Simulation summary

KCsSi2 (C2/c)
functional: HSE06
calculated Eg (direct): 2.01 eV

La3Te2I2 (R-3m)
functional: anisotropic Eliashberg theory in PBEsol
superconducting transition temperature from anisotropic Eliashberg theory: 0.8 K